First-principles data

- trigonal ordered In0.5Ga0.5P0.5As0.5(11-20) (space group P3m1), 6.2 Å slab: r2SCAN+D3(BJ) ionization energy 5.63 eV
- tetragonal Sr2HfSnO6(1 0 0) (space group I4/m), 8.5 Å slab: DFT (PBEsol) ionization energy 6.03 eV
- Pb2SeTe (space group R-3m), (11-20) surface, 9.0 Å film: TPSS ionization energy 4.81 eV
- tetragonal BaSrBiCl(1 1 0) (space group P4/mmm), 9.9 Å slab: PBE+D3(BJ) ionization energy 3.13 eV
- Ga3Al2P2As3 (space group R3m), (11-20) surface, 4.0 Å film: SCAN ionization energy 5.71 eV
- monoclinic GeSi2N4(0 1 0) (space group P21/m), 7.5 Å slab: DFT (PBE) ionization energy 5.82 eV
- orthorhombic TiSnO4(0 1 0) (space group Cmmm), 13.4 Å slab: r2SCAN meta-GGA ionization energy 7.66 eV
- baddeleyite (zirconium(IV) oxide), (0 1 0) facet, 10.5 Å slab: revTPSS ionization energy 3.54 eV
- Li2MnO2 (space group P-3m1), (0001) surface, 5.2 Å film: DFT (PBEsol) ionization energy 1.75 eV
- monoclinic ordered YGa0.5Al0.5N2(0 1 0) (space group Cm), 8.7 Å slab: HSE06@PBE ionization energy 4.30 eV
- cubic mercury(II) telluride(1 1 0) (space group F-43m), 9.4 Å slab: DFT (PBE) ionization energy 4.99 eV; vs experiment: HgTe (F-43m): ionisation energy = 5.5 eV (photoelectric threshold)
- monoclinic ordered W0.5Mo0.5Se0.5Te1.5 (space group Pm), two-dimensional structure, 2-layer-thick film: PBE0@PBE (remark: doubtful) ionization energy 5.47 eV
- In2AlPAs2 (space group Cm), (010) surface, 8.4 Å film: rSCAN ionization energy 5.51 eV
- WZ gallium monoarsenide(10-10), 10.3 Å slab: r2SCAN meta-GGA ionization energy 5.13 eV; vs experiment: GaAs (F-43m): ionisation energy = 5.5 eV (photoemission threshold)
- cuprite-type disilver oxide(1 1 1), 8.1 Å slab: DFT (PBEsol) ionization energy 5.14 eV
- rhombohedral KO3Br(11-20) (space group R3m), 17.8 Å slab: HSE06 hybrid DFT (remark: doubtful: the run may have ended in a false, metastable or unconverged electronic or spin state) ionization energy 7.32 eV